DFT results

Calculations on a Ga atom (bonded to 5 O; 2.42 Å from the defect) at an O vacancy holding two H (charge +2; as one H on metal and a hydroxyl; the missing O was bonded to 3 Ga; nearest metals Ga at 1.7 Å, Ga at 2.1 Å, Ga at 2.9 Å, Ga at 3.3 Å and Ga at 3.4 Å) in Ga2O3 with an amorphous structure with LAK on r2SCAN geometries (remark: such values missed their lab check; a learned potential made the glass) yield a nuclear quadrupole coupling constant C_Q of ⁷¹Ga of 15.6 MHz.
With LAK on r2SCAN geometries, we obtain for a Ga atom (bonded to 4 O; 2.00 Å from the defect) at an O vacancy holding one H (charge -1; as H on metal; the missing O was bonded to 3 Ga; nearest metals Ga at 2.0 Å, Ga at 2.0 Å, Ga at 2.6 Å, In at 3.2 Å and Ga at 3.3 Å) in amorphous In-Ga oxide (In:Ga = 1:2) (remark: such values missed their lab check; a learned potential made the glass; metals trap two of the electrons, and in HSE06 such forms are almost never as stable as charge +1) a nuclear quadrupole coupling constant C_Q of ⁷¹Ga of 32.7 MHz.
Calculations on a Ga atom (with a share of the trapped electrons; neighbours O at 1.89, 1.89 and 1.91 Å; nearest metal In at 2.58 Å; 3.81 Å from the defect) at an O vacancy holding one H (charge -1; as H on metal; the missing O was bonded to 3 Ga; nearest metals Ga at 1.7 Å, Ga at 1.8 Å, Ga at 2.2 Å, In at 3.2 Å and Ga at 3.4 Å) in amorphous In-Ga mixed oxide with a molar In-to-Ga ratio of 1:5 with r2SCAN (remark: such values missed their lab check; a learned potential made the glass; metals trap two of the electrons, and in HSE06 such forms are almost never as stable as charge +1) yield a nuclear quadrupole coupling constant C_Q of ⁷¹Ga of -19.7 MHz and an asymmetry parameter of the nuclear quadrupole interaction of 0.23.
Calculations on a Ga atom (bonded to 5 O at 1.85 to 1.99 Å) (the lower in coupling of 2 such) in amorphous Ga-Zn mixed oxide with a molar Ga-to-Zn ratio of 5:1 (defect-free, quenched sample 6) with r2SCAN with semicore states (remark: such values missed their lab check; a learned potential made the glass) yield a nuclear quadrupole coupling constant C_Q of ⁷¹Ga of 8.9 MHz.
With r2SCAN, we obtain for a Ga atom (bonded to 4 O; 2.56 Å from the defect) at an O vacancy holding two H (charge +2; as one H on metal and a hydroxyl; the missing O was bonded to 2 Ga and 1 Zn; nearest metals Ga at 1.9 Å, Ga at 1.9 Å, Ga at 3.5 Å, Zn at 3.8 Å and Ga at 3.8 Å) in amorphous Ga-Zn mixed oxide with a molar Ga-to-Zn ratio of 1:1 (remark: such values missed their lab check; a learned potential made the glass; includes a lasting rearrangement of the glass) a nuclear quadrupole coupling constant C_Q of ⁷¹Ga of -27.5 MHz and an asymmetry parameter of the nuclear quadrupole interaction of 0.69.
With r2SCAN, we obtain for a Ga atom (bonded to 4 O; 3.66 Å from the defect) at an O vacancy (charge 0; the missing O was bonded to 2 In and 2 Zn; nearest metals In at 1.8 Å, In at 1.9 Å, Zn at 2.0 Å, Zn at 2.6 Å and Ga at 3.7 Å) in amorphous In-Ga-Zn oxide (In:Ga:Zn = 5:1:6) (remark: such values missed their lab check; a learned potential made the glass) a nuclear quadrupole coupling constant C_Q of ⁷¹Ga of -10.8 MHz and an asymmetry parameter of the nuclear quadrupole interaction of 0.71.
With r2SCAN with semicore states, we obtain for a Ga atom (bonded to 5 O at 1.88 to 2.02 Å) in amorphous In-Ga mixed oxide with a molar In-to-Ga ratio of 2:1 (defect-free, quenched sample 6) (remark: such values missed their lab check; a learned potential made the glass) a nuclear quadrupole coupling constant C_Q of ⁷¹Ga of 9.0 MHz.
With HSE06 on r2SCAN geometries, we obtain for a Ga atom (bonded to 4 O; 3.60 Å from the defect) at an O vacancy (charge 0; the missing O was bonded to 1 In and 2 Ga; nearest metals Ga at 1.6 Å, In at 1.7 Å, Ga at 2.8 Å, Ga at 3.2 Å and Ga at 3.6 Å) in a-In–Ga–Zn–O with cation ratio In:Ga:Zn = 2:3:1 (remark: such values missed their lab check; a learned potential made the glass; includes a lasting rearrangement of the glass) a nuclear quadrupole coupling constant C_Q of ⁷¹Ga of -16.0 MHz.